- ZrO2 in the antipolar Pbca structure with a cation-site Ti doping level of 12.5%, clamped to the polar phase's (111) plane at -2% biaxial strain, in its own lowest orientation, one quasi-random Zr28Ti4O64 cell: HSE06 on r2SCAN+rVV10 geometries (remark: not checked against measurements) energy relative to the polar Pca21 film -9.5 meV per formula unit
- tetragonal P42/nmc Hf0.5Zr0.5O2 with Gd substituting 12.5% of the cation sites and charge-compensating vacancies on 3.12% of the O sites, clamped to the polar phase's (001) plane at +2% biaxial strain, in its own lowest orientation, one quasi-random Hf14Zr14Gd4O62 cell: LDA (remark: the same calculation in r2SCAN+rVV10 missed its lab check; the tetragonal cell is distorted, and is tetragonal only on average) energy relative to the polar Pca21 film 3.8 meV per formula unit
- Ba-substituted Pbca Hf0.5Zr0.5O2 (antipolar orthorhombic), Ba/(all cations) = 3.12%, compensating O vacancy site fraction = 1.56%, clamped to the polar phase's (001) plane at -3% biaxial strain, in its own lowest orientation, one quasi-random Zr16Hf15BaO63 cell: r2SCAN+rVV10 (remark: not checked against measurements) energy relative to the polar Pca21 film -88.4 meV per formula unit
- polar o-HfO2 with 6.25% of the cations replaced by Gd and 1.56% of the O sites left vacant as compensation, clamped to the polar phase's (111) plane at -2% biaxial strain, in its own lowest orientation, one quasi-random Hf30Gd2O63 cell: PBEsol (remark: not checked against measurements) energy relative to the polar Pca21 film -0.6 meV per formula unit
- tetragonal P42/nmc HfO2 with La substituting 6.25% of the cation sites and charge-compensating vacancies on 1.56% of the O sites, clamped to the polar phase's (001) plane at -2% biaxial strain, in its own lowest orientation, one quasi-random Hf30La2O63 cell: r2SCAN (remark: the same calculation in r2SCAN+rVV10 missed its lab check; the tetragonal cell is distorted, and is tetragonal only on average) energy relative to the polar Pca21 film 32.0 meV per formula unit
- tetragonal P42/nmc ZrO2 with In substituting 6.25% of the cation sites and charge-compensating vacancies on 1.56% of the O sites, clamped to the polar phase's (111) plane at +2% biaxial strain, in its own lowest orientation, one quasi-random Zr30In2O63 cell: r2SCAN (remark: the same calculation in r2SCAN+rVV10 missed its lab check; the tetragonal cell is distorted, and is tetragonal only on average) energy relative to the polar Pca21 film 2.6 meV per formula unit
- Y-substituted Pbca ZrO2 (antipolar orthorhombic), Y/(all cations) = 12.5%, compensating O vacancy site fraction = 3.12%, clamped to the polar phase's (001) plane at +2% biaxial strain, in its own lowest orientation, one quasi-random Zr28Y4O62 cell: r2SCAN (remark: not checked against measurements; a more distorted form of the stress-free polar phase is lower) energy relative to the polar Pca21 film -25.3 meV per formula unit
- tetragonal P42/nmc Hf0.5Zr0.5O2 with Sc substituting 12.5% of the cation sites and charge-compensating vacancies on 3.12% of the O sites, clamped to the polar phase's (111) plane at -2% biaxial strain, in its own lowest orientation, one quasi-random Hf14Zr14Sc4O62 cell: LDA (remark: the same calculation in r2SCAN+rVV10 missed its lab check; the polar phase is strongly distorted) energy relative to the polar Pca21 film -19.8 meV per formula unit
- polar orthorhombic (Pca21) Hf0.5Zr0.5O2 with Ti on 12.5% of the cation sites, clamped to the polar phase's (001) plane at +2% biaxial strain, in its own lowest orientation, one quasi-random Hf14Zr14Ti4O64 cell: HSE06 on r2SCAN+rVV10 geometries (remark: not checked against measurements) energy relative to the polar Pca21 film -11.8 meV per formula unit
- polar orthorhombic (Pca21) ZrO2 with uncompensated vacancies on 1.56% of the O sites, clamped to the polar phase's (001) plane at -2% biaxial strain, in its own lowest orientation, Zr32O63 cell: r2SCAN (remark: not checked against measurements) energy relative to the polar Pca21 film -20.9 meV per formula unit
- Sc-doped m-HfO2 (P21/c), 12.5 cat% Sc, with 3.12% compensating O vacancies, clamped to the polar phase's (001) plane at 0% biaxial strain, in its own lowest orientation, one quasi-random Hf28Sc4O62 cell: HSE06 on r2SCAN+rVV10 geometries (remark: not checked against measurements) energy relative to the polar Pca21 film -53.9 meV per formula unit
- Nd-substituted Pbca HfO2 (antipolar orthorhombic), Nd/(all cations) = 6.25%, compensating O vacancy site fraction = 1.56%, clamped to the polar phase's (111) plane at -2% biaxial strain, in its own lowest orientation, one quasi-random Hf30Nd2O63 cell: HSE06 on r2SCAN+rVV10 geometries (remark: not checked against measurements) energy relative to the polar Pca21 film -1.3 meV per formula unit
- tetragonal P42/nmc Hf0.5Zr0.5O2 with Ba substituting 6.25% of the cation sites and charge-compensating vacancies on 3.12% of the O sites, clamped to the polar phase's (111) plane at 0% biaxial strain, in its own lowest orientation, one quasi-random Hf15Zr15Ba2O62 cell: r2SCAN+rVV10 (remark: this method missed its lab check; the tetragonal cell is distorted, and is tetragonal only on average) energy relative to the polar Pca21 film 3.3 meV per formula unit
- Y-doped m-Hf0.5Zr0.5O2 (P21/c), 12.5 cat% Y, with 3.12% compensating O vacancies, clamped to the polar phase's (001) plane at 0% biaxial strain, in its own lowest orientation, one quasi-random Hf14Zr14Y4O62 cell: PBEsol (remark: not checked against measurements) energy relative to the polar Pca21 film -22.0 meV per formula unit
- tetragonal P42/nmc Hf0.5Zr0.5O2 with Al substituting 12.5% of the cation sites and charge-compensating vacancies on 3.12% of the O sites, clamped to the polar phase's (001) plane at 0% biaxial strain, in its own lowest orientation, one quasi-random Hf14Zr14Al4O62 cell: PBEsol (remark: the same calculation in r2SCAN+rVV10 missed its lab check; a more distorted form of the stress-free polar phase is lower; the tetragonal cell is distorted, and is tetragonal only on average) energy relative to the polar Pca21 film -45.8 meV per formula unit
- monoclinic (P21/c) ZrO2 with Nd on 6.25% of the cation sites and compensating vacancies on 1.56% of the O sites, clamped to the polar phase's (001) plane at -2% biaxial strain, in its own lowest orientation, one quasi-random Zr30Nd2O63 cell: r2SCAN+rVV10 (remark: not checked against measurements) energy relative to the polar Pca21 film -4.7 meV per formula unit
- antipolar orthorhombic Pbca ZrO2, clamped to the polar phase's (011) plane at +1% biaxial strain, in its own lowest orientation: r2SCAN+rVV10 (remark: not checked against measurements) energy relative to the polar Pca21 film -8.5 meV per formula unit
- tetragonal P42/nmc HfO2 with Lu substituting 6.25% of the cation sites and charge-compensating vacancies on 1.56% of the O sites, clamped to the polar phase's (001) plane at -2% biaxial strain, in its own lowest orientation, one quasi-random Hf30Lu2O63 cell: LDA (remark: the same calculation in r2SCAN+rVV10 missed its lab check) energy relative to the polar Pca21 film 22.3 meV per formula unit
- tetragonal HfO2 (P42/nmc) doped with nitrogen on 3.12% of the anion sites, charge-balanced by oxygen vacancies on 1.56% of the O sites, clamped to the polar phase's (111) plane at +2% biaxial strain, in its own lowest orientation, Hf32O61N2 cell: HSE06 on r2SCAN+rVV10 geometries (remark: the same calculation in r2SCAN+rVV10 missed its lab check; the tetragonal cell is distorted, and is tetragonal only on average) energy relative to the polar Pca21 film 27.0 meV per formula unit
- Lu-substituted Pbca Hf0.5Zr0.5O2 (antipolar orthorhombic), Lu/(all cations) = 6.25%, compensating O vacancy site fraction = 1.56%, clamped to the polar phase's (111) plane at 0% biaxial strain, in its own lowest orientation, one quasi-random Hf15Zr15Lu2O63 cell: PBEsol (remark: not checked against measurements) energy relative to the polar Pca21 film -10.8 meV per formula unit
- m-HfO2 (space group P21/c) with uncompensated oxygen vacancies at 3.12% of oxygen sites, clamped to the polar phase's (111) plane at 0% biaxial strain, in its own lowest orientation, Hf32O62 cell: r2SCAN+rVV10 (remark: not checked against measurements; the monoclinic phase is strongly distorted) energy relative to the polar Pca21 film 52.8 meV per formula unit
- (Al, Nb) co-doped monoclinic HfO2 (P21/c) with 6.25% Al and 6.25% Nb on the cation sites, clamped to the polar phase's (001) plane at -2% biaxial strain, in its own lowest orientation, one quasi-random Hf28Al2Nb2O64 cell: HSE06 on r2SCAN+rVV10 geometries (remark: not checked against measurements) energy relative to the polar Pca21 film -58.9 meV per formula unit
- Pca2₁ ZrO2 with La on 6.25% and Ta on 6.25% of the cation sites, clamped to the polar phase's (001) plane at 0% biaxial strain, in its own lowest orientation, one quasi-random Zr28La2Ta2O64 cell: r2SCAN+rVV10 (remark: not checked against measurements) energy relative to the polar Pca21 film 0.0 meV per formula unit
- Be-doped m-ZrO2 (P21/c), 3.12 cat% Be, with 1.56% compensating O vacancies, clamped to the polar phase's (111) plane at +2% biaxial strain, in its own lowest orientation, one quasi-random Zr31BeO63 cell: HSE06 on r2SCAN+rVV10 geometries (remark: not checked against measurements) energy relative to the polar Pca21 film -16.3 meV per formula unit